According to PET-OMat-S (machine-learned potential), Al1 Ga6 In1 Sb8 (space group F-43m) (+3% (110) biaxial strain, out-of-plane dimension fixed) has a strain energy Es of 16.85 meV/atom and an average in-plane stress (σxx + σyy)/2 (tensile > 0) of 2.720 GPa.

At the PET-MAD-S 1.6 (machine-learned potential) level, Cd1 Ge1 Mg1 O6 Sn1 (space group R3) (under uniaxial strain of -1% in the [1-100] direction) shows a strain energy Es of 0.948 meV/atom and a stress along the uniaxial loading direction (positive for tension) of -2.741 GPa.

According to Stillinger-Weber (force field), wurtzite CdS (space group P6₃mc) (under uniaxial strain of +1% in the [11-20] direction) has a strain energy Es of 0.799 meV/atom and a stress along the uniaxial loading direction (positive for tension) of 1.028 GPa.

At the PET-OMat-S (machine-learned potential) level, Al1 As3 Ga1 In2 Sb1 (space group Cm) (under uniaxial strain of -4.5% in the [100] direction, other dimensions fixed) shows a strain energy Es of 18.83 meV/atom and a stress along the uniaxial loading direction (positive for tension) of -4.868 GPa.